At the B3LYP-D4/C-PCM with no outer waters level, the aqueous [V(OH)2(H2O)4]⁺ ion (spin-1 octahedral complex) shows a vanadium–hydroxide bond length of 1.864 Å, a shortest V–OH2 bond length of 2.121 Å and a longest V–O(H2O) bond of 2.183 Å.